- B1 barium monosulfide: r2SCAN and r2SCAN+rVV10 static dielectric constant 12.6; vs measured: static permittivity 11.3
- SeO2 (selenious anhydride) (P212121): r2SCAN+rVV10 and r2SCAN largest shear thickness coupling k2 20.9 %, largest clamped film e31f 0.74 C/m², largest harvesting figure 5.6 GPa
- SrV2O6 (strontium metavanadate) (Pnma), holes: r2SCAN with spin–orbit coupling (remark: The holes are so heavy that they may hop rather than move in bands, which the calculation assumes) Seebeck coefficient at 300 K (doping 1e+18 per cm³) 771 μV/K, Seebeck coefficient at 300 K (doping 1e+19 per cm³) 572 μV/K, Seebeck coefficient at 300 K (doping 1e+20 per cm³) 375 μV/K, Seebeck coefficient at 300 K (doping 1e+21 per cm³) 188 μV/K
- β-dialuminium titanium pentaoxide (Cmcm): DFT-r2SCAN mean phonon frequency (Al) 412 cm-1, mean phonon frequency (Ti) 355 cm-1, mean phonon frequency (O) 495 cm-1
- Sn2IF3 (Cmcm), conduction electrons: r2SCAN with spin–orbit coupling highest power factor over relaxation time (300 K) 17 ×10¹⁰ W/(m K² s), highest power factor over relaxation time (600 K) 47 ×10¹⁰ W/(m K² s), highest power factor over relaxation time (900 K) 71 ×10¹⁰ W/(m K² s)
- A15 Zr3Sn: DFT-r2SCAN rms displacement along one axis at 298 K (Zr) 0.092 Å, rms displacement along one axis at 298 K (Sn) 0.086 Å
- LaCu2 (P6/mmm): DFT-r2SCAN highest mode slope 4.1 cm-1/GPa, highest mode Gruneisen parameter 1.52, least Gruneisen parameter of modes from 50 cm-1 0.8, bulk modulus 68 GPa
- YHg3 (P63/mmc): DFT-r2SCAN plasma energy (a) 5.2 eV, plasma energy (c) 5.1 eV
- KCaBe2(BO3)2F (P-31c), at 300 K: DFT-r2SCAN median free path (heat carriers) 10 nm, median speed (heat carriers) 3.3 km/s, median lifetime (heat carriers) 3.2 ps
- CaMn2(P2O7)2 (P1): r2SCAN+U and HSE06 electronic permittivity 3.04, ionic permittivity 4.48, refractive index 1.74, birefringence 0.175, reflectance below the gap 0.074, electronic polarisability 24.6 Å³ per formula unit
- Al2MoO6 (P42/mnm), at 600 K: DFT-r2SCAN cubic forces at classical thermal displacements percent of harmonic 19, four phonon percent of heat carrying phonons scattering 10, tunnelling percent of conductivity 21
- sillimanite (Al2SiO5) (Pnma): DFT-r2SCAN strongest infrared line 561 cm-1, strongest infrared line's intensity 784 km/mol, total infrared intensity 6204 km/mol, highest polar longitudinal frequency 1233 cm-1